Simulation summary

Crystal & Space group & Case & Theory & Remark & Result \\
\hline
pyrochlore europium stannate & - & substitutional nitrogen on the oxygen site (next to 4 Eu), 1 out of 28 & MACE-MPA-0 (machine-learned potential) & - & substitution energy E_sub 4.63 eV \\
Ba2CdZnO2S2 & P3m1 & (11-20) surface, 6.1 Å film & HSE06 & - & theoretical smallest valence-to-conduction band gap at the same k-point 3.298 eV \\
YFBr2 & - & neutral Y vacancy in a sheet, 36-atom cell, from the pure elements & r2SCAN+rVV10 & doubtful: it includes the strain energy of another functional's geometry & E_f 12.81 eV \\
Ti₂SnN & - & (112̄0)-oriented slab, about 8 Å thick, orientation given in the ordered crystal's axes, with silicon in place of the outermost tin & PBEsol & - & average nearest-neighbor distance 2.187 Å; vertical distance between the top and bottom atoms 5.848 Å; substituent–host nearest-neighbor distance in the film 2.737 Å \\
PdSn5 & Fmmm & - & BEEF-vdW & - & D(E) averaged from about 0.4 eV below to about 0.4 eV above E_F 0.463 states/eV per atom \\
ScPdNiGa & F4̄3m & (110) face, 8.7 Å slab & r2SCAN & - & D(E) averaged from about 0.2 eV below to about 0.2 eV above E_F 0.562 states/eV per atom \\
rutile plumbic oxide & - & (001) face, 8.5 Å slab & r2SCAN & - & valence band maximum below the vacuum level 6.76 eV \\
Ni3AgCu2Al8 & Pm & - & HSE06 & - & theoretical VBM–CBM gap 0.00 eV \\
FeAl₆Si₂ & P6̄2m & (101̄0) face, 11.5 Å slab & PBEsol & - & surface energy σ 1.01 J/m2 \\
tetragonal lead titanium oxide & P4mm & substitutional gallium on the lead site, 25% Ga-doped & r2SCAN & doubtful: the result may have an error that comes from the set-up or the analysis & average distance from the dopant site to its 8 nearest neighbors 2.557 Å \\
Nb₅V & C2/m & - & MS-PBEl & - & D(E) averaged from about 0.4 eV below to about 0.4 eV above E_F 1.416 states/eV per atom \\
Sb₄AsTe₇ & P3̄m1 & substitutional germanium on the arsenic site, 1 out of 4 & BEEF-vdW & doubtful & D(E) averaged from about 0.4 eV below to about 0.4 eV above E_F 0.332 states/eV per atom \\
RuTlF₆ & R3̄m & (112̄0) face, 7.7 Å slab & LDA & - & largest on-site spin moment 1.921 μB \\
Y₂FeAl₄Ga₂ & I4/mmm & - & LDA & - & magnetization M 0.08 Bohr magnetons per atom \\
BiTlF₆ & R3̄ & substitutional antimony on the bismuth site, 1 out of 4 & HSE06 & doubtful: it includes the strain energy of another functional's geometry & substitution energy E_sub 0.62 eV \\
RbKAuSb & Ama2 & - & HSE06 & - & theoretical widest DOS gap near the Fermi level E_F 1.590 eV; theoretical occupied-unoccupied gap 1.590 eV \\